Simulation summary

We ran PBEsol on HSE06 geometries on Mn_Zn in ZnO (zinc(II) oxide) (charge +2, spin 3/2, about Cs symmetry, nucleus: O with 1 Mn at 1.77 Å and 3 Zn at 2.13 to 2.15 Å, 1.77 Å from the atom with the most spin) and found that its ¹⁷O isotropic hyperfine coupling constant is -2.70 MHz, its anisotropic ¹⁷O hyperfine coupling constant b (A∥ = a + 2b) is 5.10 MHz, its ¹⁷O NQCC is -3.72 MHz and its integrated spin magnetization in the atom's Voronoi volume is 0.058 electrons.

When the (H_i + Al_Hf) complex in monoclinic hafnium dioxide (space group P21/c) (charge -1, spin 1/2, about C1 symmetry, nucleus: O with 4 Hf at 2.12 to 2.28 Å, 2.16 Å from the atom with the most spin) is calculated with HSE06 hybrid DFT (remark: this charge is never the stable one), the ¹⁷O isotropic hyperfine coupling constant is -3.53 MHz, the anisotropic ¹⁷O hyperfine coupling constant b (A∥ = a + 2b) is -6.78 MHz, the integrated spin magnetization in the atom's Voronoi volume is 0.087 electrons and the l = 1 component of the spin population in the atom's PAW sphere is 0.020 electrons.

We ran r²SCAN on HSE06 geometries on V_O in HfSiO4 (hafnium orthosilicate) (space group I41/amd) (charge -3, spin 1/2, about Cs symmetry, nucleus: O with 1 Si at 1.63 Å and 2 Hf at 2.12 to 2.25 Å, 3.73 Å from the atom with the most spin, mean of 2 alike) (remark: the state is in doubt; in a test radical the isotropic part was over 25% off the all-electron value) and found that its ¹⁷O isotropic hyperfine coupling constant is -6.70 MHz and its anisotropic ¹⁷O hyperfine coupling constant b (A∥ = a + 2b) is -1.31 MHz.

We ran PBEsol on HSE06 geometries on the (O_i + Hf_In) complex in InGaZnO4 (indium gallium zinc oxide) (space group P2/m) (Ga and Zn ordered in rows, charge 0, spin 1/2, on the In site with 6 O at a mean 2.19 Å, about Cs symmetry, nucleus: O with 1 Zn at 1.98 Å and 3 In at 2.09 to 2.21 Å, 2.51 Å from the atom with the most spin, mean of 2 alike) (remark: this charge is never the stable one) and found that its ¹⁷O isotropic hyperfine coupling constant is -15.0 MHz, its anisotropic ¹⁷O hyperfine coupling constant b (A∥ = a + 2b) is -6.39 MHz, its ¹⁷O NQCC is 1.33 MHz and its integrated spin magnetization in the atom's Voronoi volume is 0.039 electrons.

We ran HSE06 hybrid DFT on the (N_O + Mg_Si) complex in alpha-quartz silicon dioxide (charge 0, spin 1/2, about C1 symmetry, nucleus: O with 2 Si at 1.60 to 1.62 Å, 2.76 Å from the atom with the most spin) and found that its ¹⁷O isotropic hyperfine coupling constant is -9.29 MHz, its anisotropic ¹⁷O hyperfine coupling constant b (A∥ = a + 2b) is -2.35 MHz, its ¹⁷O NQCC is -5.65 MHz, its nuclear quadrupole coupling asymmetry η is 0.09, its integrated spin magnetization in the atom's Voronoi volume is 0.013 electrons and its PAW-sphere s spin population of the atom is 0.001 electrons.

We ran HSE06 hybrid DFT on the (V_O + V_Ge) complex in rutile germanium oxide (space group P42/mnm) (charge -1, spin 1/2, about Cs symmetry, nucleus: O with 2 Ge at 1.90 to 1.91 Å, with the most spin) and found that its ¹⁷O isotropic hyperfine coupling constant is -50.7 MHz, its anisotropic ¹⁷O hyperfine coupling constant b (A∥ = a + 2b) is -133 MHz, its ¹⁷O NQCC is -13.4 MHz, its nuclear quadrupole coupling asymmetry η is 0.84, its integrated spin magnetization in the atom's Voronoi volume is 0.890 electrons and its PAW-sphere s spin population of the atom is 0.013 electrons.

We ran r²SCAN on HSE06 geometries on C_O in ordered Hf0.5Zr0.5O2 (space group Pc) (polar orthorhombic phase, Hf and Zr in alternate (001) planes, charge -1, spin 1/2, on the O site with 2 Hf and 2 Zr at a mean 2.19 Å, about C1 symmetry, nucleus: O with 2 Hf at 2.13 to 2.23 Å and 2 Zr at 2.17 to 2.28 Å, 2.55 Å from the atom with the most spin) (remark: this charge is never the stable one; in a test radical the isotropic part was over 25% off the all-electron value) and found that its ¹⁷O isotropic hyperfine coupling constant is -25.7 MHz and its anisotropic ¹⁷O hyperfine coupling constant b (A∥ = a + 2b) is -8.80 MHz.

When the (V_In + Mg_In) complex in cubic indium sesquioxide (charge -1, spin 1/2, on the In site with 6 O at a mean 2.18 Å and the In site with 6 O at a mean 2.19 Å, about C1 symmetry, nucleus: O with 1 Mg at 2.15 Å and 3 In at 2.17 to 2.20 Å, 2.78 Å from the atom with the most spin) is calculated with r²SCAN on HSE06 geometries (remark: in a test radical the isotropic part was over 25% off the all-electron value), the ¹⁷O isotropic hyperfine coupling constant is -6.37 MHz and the anisotropic ¹⁷O hyperfine coupling constant b (A∥ = a + 2b) is -3.85 MHz.

We ran r²SCAN on HSE06 geometries on a vacancy of O next to interstitial H in monoclinic ZrO2 (space group P21/c) (charge -2, spin 1/2, on the O site with 4 Zr at a mean 2.21 Å, about C1 symmetry, nucleus: O with 3 Zr at 2.05 to 2.15 Å, 5.19 Å from the atom with the most spin) (remark: in a test radical the isotropic part was over 25% off the all-electron value) and found that its ¹⁷O isotropic hyperfine coupling constant is -8.28 MHz and its anisotropic ¹⁷O hyperfine coupling constant b (A∥ = a + 2b) is -0.98 MHz.

We ran r²SCAN on HSE06 geometries on O_i in sapphire (aluminium oxide) (charge +1, spin 1/2, about C1 symmetry, nucleus: O with 4 Al at 1.87 to 1.99 Å, 2.34 Å from the atom with the most spin) (remark: in a test radical the isotropic part was over 25% off the all-electron value) and found that its ¹⁷O isotropic hyperfine coupling constant is -8.54 MHz and its anisotropic ¹⁷O hyperfine coupling constant b (A∥ = a + 2b) is -8.04 MHz.

We ran PBEsol on HSE06 geometries on N_O in rutile stannic oxide (space group P42/mnm) (charge 0, spin 1/2, about C2v symmetry, nucleus: O with 3 Sn at 2.04 to 2.08 Å, 2.66 Å from the atom with the most spin) and found that its ¹⁷O isotropic hyperfine coupling constant is 5.25 MHz, its anisotropic ¹⁷O hyperfine coupling constant b (A∥ = a + 2b) is -2.13 MHz, its ¹⁷O NQCC is 5.99 MHz and its integrated spin magnetization in the atom's Voronoi volume is 0.007 electrons.

When Mg on Ga's site in beta-Ga2O3 (space group C2/m) (charge +1, spin 1, on the Ga site with 6 O at a mean 2.00 Å, about C1 symmetry, nucleus: O with 3 Ga at 1.90 to 2.05 Å, 4.64 Å from the atom with the most spin) is calculated with PBEsol on HSE06 geometries, the ¹⁷O isotropic hyperfine coupling constant is -20.1 MHz, the anisotropic ¹⁷O hyperfine coupling constant b (A∥ = a + 2b) is -25.5 MHz, the ¹⁷O NQCC is -0.78 MHz and the integrated spin magnetization in the atom's Voronoi volume is 0.325 electrons.

When the (H_i + H_i) complex in rutile (titania) (charge 0, spin 1, about C1 symmetry, nucleus: O with 3 Ti at 1.88 to 2.03 Å, 2.03 Å from the atom with the most spin) is calculated with r²SCAN on HSE06 geometries (remark: in a test radical the isotropic part was over 25% off the all-electron value), the ¹⁷O isotropic hyperfine coupling constant is 2.09 MHz and the anisotropic ¹⁷O hyperfine coupling constant b (A∥ = a + 2b) is -0.99 MHz.

When C_O in A-type lanthanum(III) oxide (charge -1, spin 1/2, on the O site with 6 La at a mean 2.73 Å, about D3d symmetry, nucleus: O with 4 La at 2.35 to 2.43 Å, 5.07 Å from the atom with the most spin, mean of 6 alike) is calculated with r²SCAN on HSE06 geometries (remark: in a test radical the isotropic part was over 25% off the all-electron value), the ¹⁷O isotropic hyperfine coupling constant is -3.26 MHz and the anisotropic ¹⁷O hyperfine coupling constant b (A∥ = a + 2b) is -0.99 MHz.

When the (H_i + P_Si) complex in sinoite (disilicon dinitride oxide) (charge -1, spin 1/2, about C1 symmetry, nucleus: O with 1 P at 1.63 Å and 1 Si at 1.64 Å, 1.63 Å from the atom with the most spin) is calculated with HSE06 hybrid DFT (remark: this charge is never the stable one), the ¹⁷O isotropic hyperfine coupling constant is -7.28 MHz, the anisotropic ¹⁷O hyperfine coupling constant b (A∥ = a + 2b) is -9.51 MHz, the ¹⁷O NQCC is -5.27 MHz, the nuclear quadrupole coupling asymmetry η is 0.63, the integrated spin magnetization in the atom's Voronoi volume is 0.059 electrons and the PAW-sphere s spin population of the atom is 0.001 electrons.

We ran r²SCAN on HSE06 geometries on O on C's site in 3C-SiC (space group F-43m) (3C polytype, charge +1, spin 1/2, about Td symmetry, nucleus: O with 4 Si at 1.99 to 2.02 Å, part of the defect, 1.99 Å from the atom with the most spin) (remark: the cell is far too small for this state; in a test radical the isotropic part was over 25% off the all-electron value) and found that its ¹⁷O isotropic hyperfine coupling constant is -113 MHz and its anisotropic ¹⁷O hyperfine coupling constant b (A∥ = a + 2b) is 0.00 MHz.